Relaxed structures from a DFT study of Zr at the Σ5 (310)[001] symmetric tilt grain boundary in fcc Rh

They can include metastable forms and reference structures, such as a clean host or a free molecule. Learned potentials proposed many of the starting structures, and made any amorphous part.

A periodic cell (Rh151Zr), relaxed in r2SCAN with the first 24 atoms held:
152
Lattice="7.6012 6.0093 0 -7.6012 6.0093 0 0 0 23.541" pbc="T T T"
Rh -1.9 2.79 0.584
Rh 1.9 2.79 0.584
Rh -1.9 8.799 0.584
Rh 1.9 8.799 0.584
Rh 0 0.885 0.99
Rh -3.801 6.894 0.99
Rh 0 6.894 0.99
Rh 3.801 6.894 0.99
Rh -5.701 5.105 1.767
Rh -1.9 5.105 1.767
Rh 1.9 5.105 1.767
Rh 5.701 5.105 1.767
Rh -1.9 2.1 21.774
Rh 1.9 2.1 21.774
Rh -1.9 8.109 21.774
Rh 1.9 8.109 21.774
Rh -3.8 3.89 22.551
Rh 0 3.889 22.551
Rh 3.8 3.89 22.551
Rh 0 9.899 22.551
Rh -5.701 5.795 22.957
Rh -1.9 5.795 22.957
Rh 1.9 5.794 22.957
Rh 5.701 5.795 22.957
Rh -3.8 3.288 2.264
Rh 0.001 3.289 2.258
Rh 3.801 3.288 2.264
Rh 0 9.298 2.258
Rh -5.697 7.498 2.849
Rh -1.901 7.498 2.849
Rh 1.9 7.499 2.848
Rh 5.703 7.5 2.848
Rh -3.801 5.674 3.481
Rh -0.002 5.676 3.479
Rh 3.801 5.679 3.482
Rh 0.001 11.685 3.478
Rh -1.898 3.867 4.104
Rh 1.901 3.866 4.103
Rh -1.902 9.875 4.104
Rh 1.898 9.876 4.103
Rh 0.005 2.069 4.674
Rh -3.801 8.071 4.682
Rh -0.005 8.078 4.675
Rh 3.8 8.077 4.675
Rh -5.701 6.28 5.259
Rh -1.902 6.28 5.259
Rh 1.895 6.282 5.253
Rh 5.705 6.283 5.252
Rh -3.802 4.464 5.879
Rh 0.001 4.46 5.878
Rh 3.799 4.471 5.861
Rh -0.005 10.47 5.878
Rh -1.9 2.647 6.489
Rh 1.906 2.646 6.503
Rh -1.911 8.656 6.503
Rh 1.896 8.658 6.49
Rh -0.012 0.855 7.057
Rh -3.803 6.871 7.093
Rh 0.006 6.864 7.056
Rh 3.797 6.859 7.073
Rh -5.699 5.065 7.647
Rh -1.909 5.066 7.648
Rh 1.91 5.056 7.64
Rh 5.684 5.057 7.639
Rh -3.803 3.214 8.261
Rh 0.003 3.248 8.27
Rh 3.797 3.248 8.317
Rh -0.009 9.257 8.271
Rh -5.691 7.44 8.928
Rh -1.918 7.439 8.93
Rh 1.892 7.428 8.907
Rh 5.701 7.427 8.907
Rh -0.007 5.667 9.443
Rh 0 11.675 9.443
Rh -3.804 5.619 9.483
Rh 3.797 5.634 9.508
Rh -1.904 3.807 9.955
Rh 1.871 3.848 9.976
Rh 1.898 9.816 9.957
Rh -1.878 9.857 9.975
Rh 0.021 2.054 10.796
Rh -0.024 8.063 10.797
Rh 3.8 8.059 10.8
Zr -3.804 7.961 11.105
Rh -5.776 6.07 11.178
Rh -1.833 6.069 11.177
Rh 1.877 6.16 11.187
Rh 5.719 6.16 11.187
Rh -1.898 3.28 12.344
Rh 1.892 9.287 12.345
Rh 1.82 3.349 12.376
Rh -1.827 9.36 12.376
Rh -3.807 5.184 12.77
Rh 3.795 5.181 12.783
Rh 0.016 11.223 12.849
Rh -0.027 5.213 12.85
Rh -5.699 6.992 13.504
Rh -1.91 6.993 13.502
Rh 1.892 6.968 13.531
Rh 5.7 6.969 13.53
Rh -3.804 8.795 14.014
Rh 3.798 8.767 14.035
Rh -0.019 2.769 14.065
Rh 0.012 8.777 14.065
Rh -5.691 4.569 14.631
Rh -1.918 4.569 14.632
Rh 1.902 4.571 14.661
Rh 5.693 4.571 14.661
Rh -3.803 6.388 15.24
Rh -0.001 0.37 15.268
Rh -0.005 6.378 15.268
Rh 3.798 6.372 15.259
Rh -1.906 2.166 15.886
Rh 1.907 2.17 15.877
Rh -1.909 8.18 15.876
Rh 1.903 8.176 15.886
Rh -3.802 3.956 16.459
Rh -0.004 3.959 16.466
Rh 3.799 3.964 16.48
Rh 0.001 9.967 16.466
Rh -5.699 5.749 17.033
Rh -1.908 5.748 17.034
Rh 1.895 5.751 17.051
Rh 5.701 5.75 17.051
Rh 0.002 1.543 17.661
Rh -3.803 7.549 17.657
Rh -0.007 7.552 17.662
Rh 3.798 7.551 17.663
Rh -1.9 3.344 18.283
Rh 1.898 3.344 18.283
Rh -1.901 9.354 18.283
Rh 1.898 9.353 18.283
Rh -3.803 5.129 18.857
Rh -0.005 5.132 18.861
Rh 3.798 5.136 18.864
Rh 0 11.141 18.861
Rh -5.703 6.921 19.431
Rh -1.906 6.921 19.431
Rh 1.893 6.923 19.436
Rh 5.7 6.924 19.436
Rh -0.002 2.714 20.066
Rh -3.802 8.722 20.062
Rh -0.002 8.723 20.067
Rh 3.799 8.723 20.064
Rh -5.701 4.521 20.69
Rh -1.901 4.521 20.69
Rh 1.9 4.521 20.691
Rh 5.702 4.521 20.691
Rh 0.001 0.307 21.278
Rh -3.801 6.315 21.274
Rh -0.002 6.316 21.279
Rh 3.8 6.314 21.275

A periodic cell (Rh151Zr), relaxed in r2SCAN with the first 24 atoms held:
152
Lattice="7.6012 6.0093 0 -7.6012 6.0093 0 0 0 23.541" pbc="T T T"
Rh -1.9 2.79 0.584
Rh 1.9 2.79 0.584
Rh -1.9 8.799 0.584
Rh 1.9 8.799 0.584
Rh 0 0.885 0.99
Rh -3.801 6.894 0.99
Rh 0 6.894 0.99
Rh 3.801 6.894 0.99
Rh -5.701 5.105 1.767
Rh -1.9 5.105 1.767
Rh 1.9 5.105 1.767
Rh 5.701 5.105 1.767
Rh -1.9 2.1 21.774
Rh 1.9 2.1 21.774
Rh -1.9 8.109 21.774
Rh 1.9 8.109 21.774
Rh -3.8 3.89 22.551
Rh 0 3.889 22.551
Rh 3.8 3.89 22.551
Rh 0 9.899 22.551
Rh -5.701 5.795 22.957
Rh -1.9 5.795 22.957
Rh 1.9 5.794 22.957
Rh 5.701 5.795 22.957
Rh -3.801 3.298 2.268
Rh 0.001 3.299 2.262
Rh 3.8 3.298 2.265
Rh 0 9.308 2.262
Rh -1.899 1.502 2.849
Rh 1.9 1.503 2.849
Rh -1.899 7.513 2.85
Rh 1.901 7.511 2.849
Rh -3.802 5.697 3.475
Rh 0.002 5.7 3.475
Rh 3.8 5.694 3.482
Rh -0.004 11.709 3.475
Rh -1.896 3.893 4.106
Rh 1.9 3.892 4.109
Rh -1.901 9.902 4.109
Rh 1.894 9.902 4.106
Rh -0.003 2.093 4.684
Rh -3.8 8.104 4.682
Rh 0.002 8.102 4.685
Rh 3.8 8.117 4.655
Rh -5.704 6.314 5.253
Rh -1.9 6.313 5.252
Rh 1.905 6.315 5.264
Rh 5.694 6.314 5.264
Rh -3.803 4.499 5.88
Rh -0.016 4.502 5.863
Rh 3.799 4.507 5.895
Rh 0.013 10.513 5.862
Rh -1.912 2.688 6.496
Rh 1.903 2.694 6.498
Rh -1.909 8.702 6.498
Rh 1.906 8.698 6.497
Rh -0.002 0.907 7.077
Rh -3.804 6.884 7.064
Rh -0.005 6.917 7.077
Rh 3.797 6.908 7.095
Rh -5.703 5.107 7.648
Rh -1.906 5.107 7.648
Rh 1.894 5.115 7.649
Rh 5.701 5.114 7.65
Rh -3.804 3.296 8.297
Rh 0.003 3.327 8.26
Rh 3.797 3.293 8.281
Rh -0.01 9.337 8.26
Rh -1.9 1.502 8.915
Rh -5.702 7.508 8.904
Rh -1.909 7.508 8.905
Rh 1.892 7.511 8.916
Rh -3.804 5.716 9.498
Rh -0.007 5.72 9.484
Rh 0.001 11.729 9.485
Zr 3.797 5.69 9.693
Rh -1.896 3.914 10.005
Rh 1.827 3.893 10.006
Rh -1.835 9.904 10.006
Rh 1.89 9.923 10.006
Rh -0.009 2.111 10.771
Rh 0.005 8.121 10.771
Rh -3.803 8.157 10.762
Rh 3.797 8.211 10.829
Rh -5.707 6.23 11.186
Rh -1.901 6.23 11.186
Rh 1.78 6.252 11.239
Rh 5.813 6.252 11.238
Rh -1.882 3.21 12.366
Rh 1.895 3.22 12.364
Rh -1.902 9.229 12.364
Rh 1.877 9.219 12.367
Rh -3.807 5.118 12.755
Rh -0.029 5.091 12.805
Rh 3.794 5.128 12.767
Rh 0.018 11.099 12.803
Rh -5.702 6.907 13.543
Rh -1.909 6.906 13.543
Rh 1.904 6.906 13.582
Rh 5.688 6.906 13.581
Rh -3.805 8.717 14.042
Rh 3.798 8.713 14.041
Rh 0.001 2.698 14.056
Rh -0.008 8.706 14.056
Rh -1.913 4.498 14.637
Rh 1.898 4.499 14.637
Rh -1.907 10.508 14.637
Rh 1.903 10.507 14.637
Rh 0.002 0.304 15.268
Rh -3.804 6.315 15.26
Rh -0.008 6.314 15.268
Rh 3.797 6.32 15.277
Rh -1.901 2.117 15.901
Rh 1.903 2.109 15.89
Rh -1.905 8.118 15.89
Rh 1.899 8.127 15.901
Rh -3.803 3.907 16.469
Rh -0.002 3.906 16.468
Rh 3.798 3.907 16.466
Rh -0.002 9.916 16.468
Rh -5.702 5.697 17.044
Rh -1.905 5.698 17.043
Rh 1.894 5.699 17.046
Rh 5.7 5.698 17.045
Rh 0 1.499 17.666
Rh -3.803 7.508 17.663
Rh -0.004 7.508 17.666
Rh 3.798 7.51 17.67
Rh -1.901 3.309 18.289
Rh 1.899 3.308 18.285
Rh -1.902 9.317 18.285
Rh 1.898 9.319 18.289
Rh -3.803 5.1 18.864
Rh -0.004 5.1 18.863
Rh 3.798 5.1 18.861
Rh -0.002 11.109 18.863
Rh -5.704 6.895 19.436
Rh -1.904 6.896 19.436
Rh 1.896 6.895 19.437
Rh 5.698 6.895 19.438
Rh -0.001 2.692 20.065
Rh -3.802 8.701 20.063
Rh -0.002 8.701 20.065
Rh 3.799 8.701 20.065
Rh -5.701 4.507 20.694
Rh -1.901 4.507 20.693
Rh 1.9 4.507 20.691
Rh 5.7 4.507 20.692
Rh 0 0.294 21.278
Rh -3.801 6.303 21.278
Rh -0.001 6.303 21.278
Rh 3.8 6.303 21.277

A periodic cell (Rh151Zr), relaxed in r2SCAN with the first 24 atoms held:
152
Lattice="7.6012 6.0093 0 -7.6012 6.0093 0 0 0 23.541" pbc="T T T"
Rh -1.9 2.79 0.584
Rh 1.9 2.79 0.584
Rh -1.9 8.799 0.584
Rh 1.9 8.799 0.584
Rh 0 0.885 0.99
Rh -3.801 6.894 0.99
Rh 0 6.894 0.99
Rh 3.801 6.894 0.99
Rh -5.701 5.105 1.767
Rh -1.9 5.105 1.767
Rh 1.9 5.105 1.767
Rh 5.701 5.105 1.767
Rh -1.9 2.1 21.774
Rh 1.9 2.1 21.774
Rh -1.9 8.109 21.774
Rh 1.9 8.109 21.774
Rh -3.8 3.89 22.551
Rh 0 3.889 22.551
Rh 3.8 3.89 22.551
Rh 0 9.899 22.551
Rh -5.701 5.795 22.957
Rh -1.9 5.795 22.957
Rh 1.9 5.794 22.957
Rh 5.701 5.795 22.957
Rh -3.801 3.297 2.262
Rh 0.001 3.303 2.258
Rh 3.801 3.294 2.268
Rh -0.001 9.312 2.258
Rh -1.892 1.503 2.853
Rh -5.7 7.511 2.854
Rh -1.898 7.511 2.854
Rh 1.893 7.512 2.853
Rh -3.802 5.694 3.483
Rh 0 5.689 3.484
Rh 3.8 5.714 3.451
Rh -0.002 11.699 3.483
Rh -1.901 3.889 4.105
Rh 1.9 3.891 4.109
Rh -1.903 9.899 4.109
Rh 1.9 9.898 4.105
Rh -0.016 2.09 4.662
Rh -3.8 8.106 4.697
Rh 0.017 8.1 4.662
Rh 3.8 8.097 4.685
Rh -5.699 6.31 5.261
Rh -1.905 6.31 5.261
Rh 1.899 6.309 5.261
Rh 5.7 6.308 5.261
Rh -3.803 4.47 5.873
Rh -0.004 4.506 5.886
Rh 3.799 4.506 5.868
Rh 0 10.515 5.885
Rh -1.899 2.686 6.505
Rh 1.885 2.687 6.49
Rh -1.889 8.696 6.492
Rh 1.893 8.696 6.506
Rh 0.019 0.917 7.078
Rh -3.805 6.889 7.078
Rh -0.026 6.926 7.077
Rh 3.796 6.896 7.088
Rh -5.706 5.111 7.659
Rh -1.901 5.111 7.659
Rh 1.893 5.125 7.655
Rh 5.703 5.125 7.656
Rh -3.803 3.307 8.289
Rh 0.009 3.308 8.285
Rh -0.013 9.318 8.285
Zr 3.796 3.294 8.399
Rh 1.871 1.48 8.942
Rh -1.879 7.49 8.942
Rh 1.896 7.508 8.92
Rh 5.699 7.508 8.92
Rh -3.803 5.718 9.51
Rh 0.018 5.701 9.512
Rh 3.798 5.76 9.52
Rh -0.023 11.71 9.512
Rh -1.897 3.9 9.996
Rh 1.893 9.909 9.996
Rh 1.812 3.924 10.059
Rh -1.819 9.933 10.059
Rh -0.01 2.103 10.808
Rh 0.006 8.111 10.805
Rh 3.799 8.194 10.835
Rh -3.803 8.062 10.871
Rh -5.723 6.189 11.201
Rh -1.884 6.189 11.201
Rh 1.904 6.247 11.203
Rh 5.692 6.246 11.203
Rh -1.896 3.235 12.365
Rh 1.894 3.213 12.387
Rh -1.901 9.221 12.388
Rh 1.889 9.244 12.365
Rh -3.807 5.123 12.773
Rh 0.008 5.124 12.779
Rh 3.794 5.118 12.765
Rh -0.021 11.133 12.778
Rh -5.708 6.908 13.547
Rh -1.902 6.908 13.547
Rh 1.9 6.92 13.551
Rh 5.691 6.92 13.551
Rh 3.797 8.723 14.045
Rh -0.007 2.709 14.054
Rh -3.805 8.718 14.055
Rh 0 8.718 14.054
Rh -1.902 4.507 14.637
Rh 1.901 4.508 14.637
Rh 5.691 4.509 14.637
Rh 1.893 10.516 14.636
Rh -0.006 0.312 15.263
Rh -3.804 6.318 15.261
Rh 0 6.321 15.264
Rh 3.798 6.323 15.263
Rh -1.904 2.117 15.892
Rh 1.899 2.116 15.89
Rh -1.902 8.125 15.89
Rh 1.901 8.127 15.892
Rh -3.803 3.913 16.464
Rh -0.001 3.912 16.467
Rh 3.799 3.912 16.469
Rh -0.003 9.921 16.466
Rh -5.705 5.703 17.041
Rh -1.903 5.703 17.042
Rh 1.897 5.703 17.043
Rh 5.697 5.703 17.043
Rh -0.003 1.503 17.663
Rh -3.803 7.511 17.662
Rh -0.002 7.512 17.663
Rh 3.799 7.513 17.664
Rh -1.902 3.312 18.285
Rh 1.899 3.312 18.285
Rh -1.901 9.321 18.285
Rh 1.899 9.322 18.285
Rh -3.803 5.103 18.86
Rh -0.003 5.103 18.862
Rh 3.798 5.103 18.862
Rh -0.003 11.112 18.861
Rh -5.705 6.898 19.435
Rh -1.904 6.898 19.435
Rh 1.897 6.898 19.436
Rh 5.697 6.898 19.436
Rh -0.002 2.694 20.063
Rh -3.803 8.703 20.063
Rh -0.002 8.703 20.063
Rh 3.799 8.703 20.063
Rh -5.701 4.508 20.691
Rh -1.901 4.508 20.691
Rh 1.9 4.508 20.691
Rh 5.701 4.509 20.691
Rh -0.001 0.295 21.277
Rh -3.801 6.304 21.277
Rh 0 6.305 21.278
Rh 3.8 6.304 21.276

A periodic cell (Rh151Zr), relaxed in r2SCAN with the first 24 atoms held:
152
Lattice="7.6012 6.0093 0 -7.6012 6.0093 0 0 0 23.541" pbc="T T T"
Rh -1.9 2.79 0.584
Rh 1.9 2.79 0.584
Rh -1.9 8.799 0.584
Rh 1.9 8.799 0.584
Rh 0 0.885 0.99
Rh -3.801 6.894 0.99
Rh 0 6.894 0.99
Rh 3.801 6.894 0.99
Rh -5.701 5.105 1.767
Rh -1.9 5.105 1.767
Rh 1.9 5.105 1.767
Rh 5.701 5.105 1.767
Rh -1.9 2.1 21.774
Rh 1.9 2.1 21.774
Rh -1.9 8.109 21.774
Rh 1.9 8.109 21.774
Rh -3.8 3.89 22.551
Rh 0 3.889 22.551
Rh 3.8 3.89 22.551
Rh 0 9.899 22.551
Rh -5.701 5.795 22.957
Rh -1.9 5.795 22.957
Rh 1.9 5.794 22.957
Rh 5.701 5.795 22.957
Rh -3.8 3.294 2.264
Rh 0 3.296 2.264
Rh 3.8 3.295 2.262
Rh 0.001 9.304 2.262
Rh -5.698 7.508 2.846
Rh 1.9 7.508 2.847
Rh 5.702 7.509 2.85
Rh -1.899 7.505 2.851
Rh -3.802 5.688 3.482
Rh 0 5.689 3.482
Rh 3.799 5.689 3.479
Rh 0 11.7 3.479
Rh -1.901 3.885 4.111
Rh 1.902 3.877 4.107
Rh -1.901 9.906 4.085
Rh 1.896 9.885 4.107
Rh 0.001 2.087 4.681
Rh -3.801 8.092 4.682
Rh 0 8.091 4.682
Rh 3.8 8.096 4.681
Rh -5.721 6.295 5.237
Rh 1.92 6.296 5.238
Rh -1.902 6.303 5.269
Rh 5.7 6.303 5.259
Rh -3.803 4.487 5.882
Rh -0.002 4.488 5.882
Rh 3.797 4.487 5.882
Rh -0.001 10.496 5.881
Rh -1.903 2.651 6.491
Rh 1.901 2.681 6.506
Rh -1.902 8.688 6.473
Rh 1.893 8.691 6.506
Rh 0.005 0.883 7.082
Rh -3.814 6.888 7.074
Rh 0.006 6.887 7.075
Rh 3.787 6.892 7.083
Rh 1.879 5.114 7.65
Rh -5.687 5.115 7.651
Rh -1.904 5.078 7.656
Rh 5.698 5.085 7.655
Rh -3.819 3.282 8.282
Rh 0.012 3.282 8.282
Rh 3.803 3.313 8.288
Rh -0.007 9.322 8.287
Rh -5.678 7.478 8.925
Rh 1.869 7.477 8.925
Rh 5.696 7.486 8.906
Zr -1.903 7.494 8.977
Rh -3.819 5.648 9.532
Rh 0.012 5.647 9.532
Rh 3.803 5.704 9.495
Rh -0.008 11.714 9.496
Rh -1.903 3.866 9.981
Rh 1.94 3.862 10.007
Rh 1.856 9.872 10.007
Rh -1.903 9.961 10.029
Rh 0.016 2.114 10.781
Rh 3.781 8.123 10.782
Rh -3.836 8.065 10.889
Rh 0.03 8.066 10.884
Rh -1.904 6.111 11.245
Rh -5.733 6.183 11.194
Rh 1.927 6.182 11.194
Rh 5.697 6.268 11.208
Rh -1.904 3.234 12.353
Rh 1.871 3.269 12.374
Rh -1.903 9.248 12.363
Rh 1.921 9.276 12.374
Rh -3.824 5.14 12.795
Rh 0.01 5.141 12.797
Rh 3.806 5.145 12.777
Rh -0.02 11.154 12.775
Rh -5.711 6.939 13.535
Rh 1.901 6.94 13.535
Rh -1.904 6.937 13.554
Rh 5.697 6.937 13.558
Rh -3.809 8.738 14.036
Rh 0.002 8.738 14.038
Rh -0.011 2.732 14.056
Rh 3.804 8.741 14.056
Rh -5.71 4.531 14.645
Rh -1.905 4.525 14.635
Rh 1.9 4.53 14.646
Rh 5.697 4.519 14.634
Rh -0.003 0.33 15.263
Rh -3.806 6.34 15.26
Rh -0.001 6.34 15.26
Rh 3.798 6.339 15.263
Rh -1.901 2.134 15.897
Rh 1.899 2.132 15.887
Rh -1.902 8.146 15.891
Rh 1.9 8.142 15.888
Rh -3.803 3.928 16.467
Rh -0.002 3.928 16.468
Rh 3.798 3.926 16.465
Rh -0.001 9.934 16.465
Rh -5.705 5.718 17.043
Rh -1.904 5.718 17.041
Rh 1.897 5.718 17.044
Rh 5.698 5.714 17.041
Rh -0.002 1.514 17.663
Rh -3.804 7.525 17.662
Rh -0.002 7.525 17.662
Rh 3.798 7.524 17.664
Rh -1.902 3.323 18.287
Rh 1.899 3.322 18.284
Rh -1.902 9.331 18.284
Rh 1.899 9.332 18.285
Rh -3.803 5.112 18.861
Rh -0.004 5.112 18.861
Rh 3.798 5.112 18.861
Rh -0.003 11.121 18.861
Rh -5.704 6.906 19.435
Rh -1.904 6.905 19.434
Rh 1.896 6.905 19.435
Rh 5.697 6.906 19.434
Rh -0.001 2.7 20.064
Rh -3.803 8.709 20.064
Rh -0.002 8.709 20.064
Rh 3.799 8.71 20.064
Rh -5.701 4.512 20.692
Rh -1.901 4.513 20.691
Rh 1.9 4.513 20.691
Rh 5.701 4.512 20.691
Rh -0.001 0.299 21.276
Rh -3.801 6.309 21.277
Rh -0.001 6.308 21.278
Rh 3.8 6.308 21.276

A periodic cell (Rh151Zr), relaxed in r2SCAN with the first 24 atoms held:
152
Lattice="7.6012 6.0093 0 -7.6012 6.0093 0 0 0 23.541" pbc="T T T"
Rh -1.9 2.79 0.584
Rh 1.9 2.79 0.584
Rh -1.9 8.799 0.584
Rh 1.9 8.799 0.584
Rh 0 0.885 0.99
Rh -3.801 6.894 0.99
Rh 0 6.894 0.99
Rh 3.801 6.894 0.99
Rh -5.701 5.105 1.767
Rh -1.9 5.105 1.767
Rh 1.9 5.105 1.767
Rh 5.701 5.105 1.767
Rh -1.9 2.1 21.774
Rh 1.9 2.1 21.774
Rh -1.9 8.109 21.774
Rh 1.9 8.109 21.774
Rh -3.8 3.89 22.551
Rh 0 3.889 22.551
Rh 3.8 3.89 22.551
Rh 0 9.899 22.551
Rh -5.701 5.795 22.957
Rh -1.9 5.795 22.957
Rh 1.9 5.794 22.957
Rh 5.701 5.795 22.957
Rh -3.801 3.304 2.262
Rh 0.001 3.304 2.263
Rh 3.799 3.304 2.258
Rh 0.002 9.314 2.258
Rh -1.899 1.511 2.849
Rh 1.902 1.508 2.848
Rh -1.899 7.52 2.849
Rh 1.901 7.517 2.848
Rh -3.8 5.705 3.477
Rh -0.002 5.706 3.477
Rh 3.802 5.707 3.473
Rh -0.003 11.716 3.473
Rh -1.901 3.902 4.106
Rh 1.9 3.902 4.103
Rh -1.9 9.916 4.109
Rh 1.9 9.911 4.103
Rh 0.001 2.108 4.679
Rh -3.799 8.12 4.673
Rh -0.002 8.12 4.674
Rh 3.8 8.117 4.678
Rh -5.701 6.333 5.248
Rh 1.898 6.332 5.248
Rh -1.901 6.327 5.255
Rh 5.7 6.33 5.255
Rh -3.803 4.522 5.877
Rh 0 4.522 5.878
Rh 3.794 4.525 5.878
Rh 0.003 10.534 5.877
Rh -1.903 2.713 6.498
Rh 1.899 2.709 6.496
Rh -1.902 8.747 6.47
Rh 1.897 8.719 6.497
Rh -0.002 0.924 7.073
Rh -3.804 6.939 7.072
Rh -0.003 6.939 7.071
Rh 3.796 6.934 7.072
Rh -5.719 5.138 7.628
Rh 1.914 5.138 7.628
Rh -1.903 5.145 7.66
Rh 5.698 5.14 7.661
Rh -3.801 3.335 8.275
Rh -0.005 3.336 8.274
Rh 3.786 3.341 8.281
Rh 0.008 9.351 8.28
Rh 1.892 1.533 8.906
Rh -1.905 7.548 8.863
Rh 1.9 7.542 8.907
Rh 5.696 7.49 8.892
Rh -3.798 5.736 9.479
Rh -0.01 5.736 9.476
Rh 3.782 5.738 9.507
Rh 0.011 11.748 9.506
Rh -1.904 3.904 9.966
Rh 1.854 3.959 10.005
Rh -1.904 9.931 10.006
Rh 1.94 9.968 10.004
Rh -3.823 8.209 10.734
Rh 0.017 8.211 10.735
Rh -0.006 2.134 10.761
Rh 3.803 8.143 10.761
Rh 5.698 6.236 11.184
Rh -5.68 6.266 11.19
Rh 1.872 6.266 11.19
Zr -1.901 6.306 11.271
Rh -1.903 3.215 12.346
Rh 1.895 3.174 12.359
Rh -1.904 9.173 12.362
Rh 1.899 9.183 12.359
Rh 3.792 5.072 12.736
Rh -0.005 11.081 12.737
Rh -3.849 5.055 12.815
Rh 0.038 5.053 12.818
Rh 5.695 6.876 13.541
Rh -5.715 6.871 13.56
Rh 1.903 6.872 13.56
Rh -1.907 6.854 13.666
Rh -0.009 2.665 14.047
Rh 3.801 8.675 14.046
Rh -3.805 8.675 14.052
Rh -0.004 8.677 14.051
Rh -1.905 4.461 14.642
Rh -1.906 10.476 14.626
Rh 1.922 4.462 14.653
Rh 1.869 10.471 14.652
Rh -0.01 0.279 15.261
Rh -3.833 6.283 15.288
Rh 0.025 6.283 15.288
Rh 3.804 6.289 15.261
Rh -1.902 2.081 15.892
Rh 1.895 2.083 15.896
Rh -1.901 8.129 15.941
Rh 1.902 8.092 15.896
Rh -3.805 3.882 16.468
Rh 0 3.883 16.468
Rh 3.795 3.886 16.466
Rh 0.001 9.895 16.467
Rh -1.904 5.682 17.046
Rh 5.698 5.675 17.045
Rh -5.716 5.675 17.056
Rh 1.908 5.676 17.056
Rh -0.006 1.48 17.665
Rh -3.809 7.49 17.674
Rh 0.003 7.49 17.674
Rh 3.802 7.49 17.666
Rh -1.902 3.294 18.285
Rh 1.898 3.29 18.29
Rh -1.902 9.303 18.29
Rh 1.9 9.3 18.291
Rh -3.805 5.087 18.863
Rh -0.002 5.087 18.863
Rh 3.801 5.084 18.868
Rh -0.005 11.094 18.868
Rh -5.708 6.883 19.441
Rh -1.905 6.884 19.439
Rh 1.9 6.883 19.441
Rh 5.697 6.884 19.437
Rh -0.003 2.682 20.063
Rh -3.804 8.692 20.071
Rh 0 8.692 20.07
Rh 3.8 8.691 20.064
Rh -1.901 4.501 20.691
Rh 1.899 4.501 20.694
Rh -1.9 10.508 20.691
Rh 1.901 10.51 20.695
Rh -0.002 0.289 21.279
Rh -3.802 6.298 21.279
Rh -0.001 6.298 21.279
Rh 3.801 6.297 21.28
